Q: What does AM05 give for Ba2SnBiO6 (space group Fm-3m, cubic)?
A: The theoretical energy gap is 0.00 eV.

Task: estimate the SCAN result for Pd2SiGeSe6 (space group Cm) (remark: doubtful: it includes the strain energy of another functional's geometry).
Answer: ΔH_f -0.40 eV/atom

Q: What does HSE06 give for a (111) surface slab of CmPd3 (roughly 7 Å in thickness, zirconium in place of the outermost curium)?
A: The electron work function is 4.68 eV.

Task: estimate the HSE06 result for the aluminum oxide (001) surface (space group P21/c, monoclinic) (10.1 Å slab).
Answer: ⟨d_NN⟩ 1.755 Å, vertical distance between the film's topmost and bottommost nuclei 11.13 Å and minimum nearest-neighbour distance 1.709 Å

Q: What does r2SCAN+rVV10 give for a neutral Ni vacancy (11-fold site) in Ni8InSn2 (space group Immm) (33-atom cell, from the pure elements)?
A: The energy of formation is 0.88 eV.

Q: What does GGA-PBEsol give for the (100) surface of MnFeHfSi2 (space group I-4m2) (5.5 Å film)?
A: The surface energy is 2.74 J/m^2.

Task: estimate the r²SCAN result for Cr2Pd3Pt5 (space group Pm, monoclinic) (remark: not the ground state).
Answer: mean nearest-neighbour (NN) distance of palladium for a coordination number of 12 2.766 Å and mean nearest-neighbour (NN) distance of platinum for a coordination number of 12 2.763 Å

Q: What does LDA give for SnSSe (space group F-43m, cubic)?
A: The theoretical lowest direct bandgap is 0.646 eV.